Relaxed structures from a DFT study of these cases:
- Pd in place of one Ir atom in the top plane of the stepped Ir(211) surface
- Pd in place of one Ir atom 0.7 Å below the stepped Ir(211) surface
- Pd in place of one Ir atom 2.2 Å below the stepped Ir(211) surface
- Pd in place of one Ir atom 4.6 Å below the stepped Ir(211) surface

They can include metastable forms, forms that only their symmetry keeps from distorting, and reference structures, such as a clean host or a free molecule. Many lattices were held, and may come from another functional. Learned potentials proposed many of the starting structures, and made any amorphous part.

A slab (55 Ir and 1 Pd atoms), relaxed in rev-vdW-DF2 with the first 16 atoms held:
56
Lattice="8.6346 0 0 -1.7269 8.4602 0 0 0 23.7" pbc="T T F"
Ir 4.317 1.762 5.5
Ir 6.044 3.878 5.5
Ir -0.864 5.993 5.5
Ir 0.864 8.108 5.5
Ir 6.908 1.41 6.288
Ir 0 3.525 6.288
Ir 1.727 5.64 6.288
Ir 3.454 7.755 6.288
Ir 0.864 1.058 7.076
Ir 2.59 3.173 7.076
Ir 4.317 5.288 7.076
Ir 6.044 7.403 7.076
Ir 3.454 0.705 7.865
Ir 5.181 2.82 7.865
Ir 6.908 4.935 7.865
Ir 0 7.05 7.865
Ir 6.063 0.334 8.623
Ir 7.789 2.451 8.627
Ir 0.883 4.568 8.626
Ir 2.612 6.683 8.623
Ir 1.739 2.105 9.43
Ir 3.464 4.22 9.431
Ir 5.192 6.336 9.432
Ir -1.715 8.452 9.431
Ir 4.326 1.755 10.203
Ir 6.052 3.868 10.201
Ir -0.853 5.987 10.201
Ir 0.873 8.101 10.202
Ir 6.914 1.401 10.982
Ir 0.003 3.522 10.987
Ir 1.737 5.635 10.981
Ir 3.461 7.749 10.988
Ir 0.87 1.056 11.788
Ir 2.592 3.166 11.789
Ir 4.319 5.283 11.787
Ir 6.049 7.401 11.787
Ir 5.174 2.819 12.537
Ir 6.901 4.94 12.536
Ir -0.001 7.056 12.537
Ir 3.455 0.703 12.56
Ir 6.068 0.328 13.335
Ir 7.79 2.448 13.317
Ir 0.887 4.568 13.317
Ir 2.619 6.679 13.334
Ir 1.746 2.099 14.212
Ir 3.466 4.223 14.199
Ir 5.213 6.318 14.151
Ir -1.718 8.449 14.2
Ir 4.321 1.784 14.852
Ir 6.038 3.88 14.856
Ir -0.867 5.998 14.856
Ir 0.843 8.099 14.852
Ir 6.885 1.496 15.566
Ir -0.065 3.579 15.564
Ir 1.638 5.644 15.566
Pd 3.438 7.768 15.685

A slab (55 Ir and 1 Pd atoms), relaxed in rev-vdW-DF2 with the first 16 atoms held:
56
Lattice="8.6346 0 0 -1.7269 8.4602 0 0 0 23.7" pbc="T T F"
Ir 4.317 1.762 5.5
Ir 6.044 3.878 5.5
Ir -0.864 5.993 5.5
Ir 0.864 8.108 5.5
Ir 6.908 1.41 6.288
Ir 0 3.525 6.288
Ir 1.727 5.64 6.288
Ir 3.454 7.755 6.288
Ir 0.864 1.058 7.076
Ir 2.59 3.173 7.076
Ir 4.317 5.288 7.076
Ir 6.044 7.403 7.076
Ir 3.454 0.705 7.865
Ir 5.181 2.82 7.865
Ir 6.908 4.935 7.865
Ir 0 7.05 7.865
Ir 6.064 0.336 8.625
Ir 7.792 2.451 8.62
Ir 0.884 4.566 8.622
Ir 2.611 6.681 8.62
Ir 1.739 2.105 9.431
Ir 3.466 4.221 9.431
Ir 5.192 6.336 9.427
Ir -1.716 8.451 9.427
Ir 4.327 1.755 10.207
Ir 6.052 3.87 10.206
Ir -0.861 5.99 10.209
Ir 0.872 8.102 10.206
Ir 6.914 1.402 10.977
Ir 0.007 3.522 10.977
Ir 1.732 5.634 10.977
Ir 3.463 7.75 10.977
Ir 0.866 1.052 11.786
Ir 2.597 3.167 11.793
Ir 4.323 5.286 11.787
Ir 6.048 7.4 11.79
Ir 3.454 0.71 12.547
Ir 5.176 2.819 12.547
Ir 6.9 4.939 12.54
Ir -0.006 7.057 12.539
Ir 6.061 0.339 13.319
Ir 7.792 2.441 13.325
Ir 0.885 4.565 13.32
Ir 2.62 6.681 13.325
Ir 1.714 2.102 14.158
Ir 3.464 4.245 14.158
Ir 5.198 6.33 14.208
Ir -1.709 8.446 14.208
Ir 6.071 3.886 14.854
Ir -0.858 5.988 14.861
Ir 0.86 8.079 14.854
Pd 4.268 1.802 15.008
Ir 6.863 1.436 15.566
Ir -0.046 3.567 15.573
Ir 1.676 5.677 15.573
Ir 3.42 7.794 15.566

A slab (55 Ir and 1 Pd atoms), relaxed in rev-vdW-DF2 with the first 16 atoms held:
56
Lattice="8.6346 0 0 -1.7269 8.4602 0 0 0 23.7" pbc="T T F"
Ir 4.317 1.762 5.5
Ir 6.044 3.878 5.5
Ir -0.864 5.993 5.5
Ir 0.864 8.108 5.5
Ir 6.908 1.41 6.288
Ir 0 3.525 6.288
Ir 1.727 5.64 6.288
Ir 3.454 7.755 6.288
Ir 0.864 1.058 7.076
Ir 2.59 3.173 7.076
Ir 4.317 5.288 7.076
Ir 6.044 7.403 7.076
Ir 3.454 0.705 7.865
Ir 5.181 2.82 7.865
Ir 6.908 4.935 7.865
Ir 0 7.05 7.865
Ir 6.063 0.337 8.623
Ir 7.791 2.451 8.625
Ir 0.881 4.568 8.62
Ir 2.611 6.682 8.625
Ir 1.739 2.108 9.434
Ir 3.463 4.22 9.434
Ir 5.191 6.337 9.431
Ir -1.717 8.452 9.431
Ir 4.329 1.753 10.21
Ir 6.05 3.871 10.202
Ir -0.857 5.987 10.205
Ir 0.871 8.103 10.202
Ir 6.931 1.419 10.962
Ir 0.007 3.521 10.979
Ir 1.732 5.634 10.979
Ir 3.45 7.73 10.962
Ir 0.86 1.051 11.795
Ir 2.596 3.168 11.795
Ir 4.322 5.292 11.795
Ir 6.066 7.385 11.778
Ir 3.435 0.712 12.543
Ir 5.17 2.836 12.543
Ir 6.9 4.942 12.54
Ir -0.009 7.056 12.54
Pd 6.076 0.327 13.277
Ir 7.806 2.466 13.327
Ir 0.888 4.563 13.329
Ir 2.599 6.664 13.327
Ir 1.748 2.104 14.213
Ir 3.469 4.211 14.212
Ir 5.188 6.324 14.228
Ir -1.705 8.457 14.228
Ir 4.332 1.75 14.865
Ir 6.045 3.879 14.853
Ir -0.868 5.996 14.859
Ir 0.862 8.107 14.853
Ir 6.874 1.463 15.564
Ir -0.06 3.57 15.578
Ir 1.671 5.691 15.578
Ir 3.395 7.777 15.564

A slab (55 Ir and 1 Pd atoms), relaxed in rev-vdW-DF2 with the first 16 atoms held:
56
Lattice="8.6346 0 0 -1.7269 8.4602 0 0 0 23.7" pbc="T T F"
Ir 4.317 1.762 5.5
Ir 6.044 3.878 5.5
Ir -0.864 5.993 5.5
Ir 0.864 8.108 5.5
Ir 6.908 1.41 6.288
Ir 0 3.525 6.288
Ir 1.727 5.64 6.288
Ir 3.454 7.755 6.288
Ir 0.864 1.058 7.076
Ir 2.59 3.173 7.076
Ir 4.317 5.288 7.076
Ir 6.044 7.403 7.076
Ir 3.454 0.705 7.865
Ir 5.181 2.82 7.865
Ir 6.908 4.935 7.865
Ir 0 7.05 7.865
Ir 6.065 0.335 8.623
Ir 7.792 2.451 8.623
Ir 0.879 4.557 8.612
Ir 2.618 6.687 8.612
Ir 1.74 2.109 9.437
Ir 3.476 4.212 9.422
Ir 5.189 6.334 9.437
Ir -1.714 8.45 9.431
Ir 4.325 1.756 10.203
Ir 6.053 3.871 10.203
Ir -0.866 5.987 10.199
Ir 0.869 8.112 10.199
Ir 6.917 1.402 10.983
Ir -0.007 3.498 10.982
Pd 1.74 5.63 10.983
Ir 3.479 7.768 10.982
Ir 0.871 1.053 11.794
Ir 2.599 3.155 11.8
Ir 4.337 5.283 11.8
Ir 6.05 7.397 11.793
Ir 3.449 0.705 12.539
Ir 5.177 2.823 12.541
Ir 6.907 4.94 12.539
Ir -0.014 7.062 12.55
Ir 6.075 0.331 13.328
Ir 7.798 2.442 13.328
Ir 0.883 4.556 13.341
Ir 2.62 6.684 13.341
Ir 1.749 2.097 14.205
Ir 3.472 4.215 14.195
Ir 5.203 6.327 14.205
Ir -1.71 8.446 14.193
Ir 4.327 1.759 14.862
Ir 6.05 3.869 14.862
Ir -0.857 5.987 14.866
Ir 0.87 8.102 14.866
Ir 6.858 1.45 15.582
Ir -0.054 3.568 15.569
Ir 1.673 5.684 15.573
Ir 3.401 7.8 15.569
